Calculated properties

According to r2SCAN, ordered Rb$_{0.125}$Li$_{0.875}$Ge (space group P6$_3$mc, no. 186) has a mean Bader charge on rubidium atoms of 0.77 e, a mean Bader charge on lithium atoms of 0.87 e and a mean Bader charge on germanium atoms of -0.86 e. According to r2SCAN, CaPd$_2$B (space group P6$_2$22, no. 180) has a mean Bader charge on calcium atoms of 1.41 e, a mean Bader charge on palladium atoms of -0.69 e and a mean Bader charge on boron atoms of -0.04 e. According to r²SCAN+rVV10, Ca3CeTh2As6 (space group C2/m) has a mean Bader charge on calcium atoms of 1.45 e, a mean Bader charge on cerium atoms of 1.68 e, a mean Bader charge on thorium atoms of 2.01 e and a mean Bader charge on arsenic atoms of -1.67 e. At the r2SCAN level, Er$_2$FeGa$_8$ (space group P4/mmm, no. 123) shows a mean Bader charge on erbium atoms of 1.39 e, a mean Bader charge on iron atoms of -0.24 e and a mean Bader charge on gallium atoms of -0.32 e.